Compound & Method & Energy relative to the initial configuration [eV] \\
\hline
Si: the Si(001) surface with 1 B, 2 P and 1 H added, structure 17d547 & r²SCAN & -2.08 \\
HfO2: monoclinic HfO2 with 2 Al added, and 2 Hf and 1 O removed, structure 06f1b6 & PBEsol & -0.79 \\
Al2O3: α-Al2O3 with 1 Hf and 1 Mg added, and 3 Al removed, in charge state −1, structure e86e13 & PBEsol & 0.20 \\
GaN: GaN with 1 Al and 2 H added, and 1 Ga removed, in charge state +2, structure e9ca60 & r²SCAN & -0.35 \\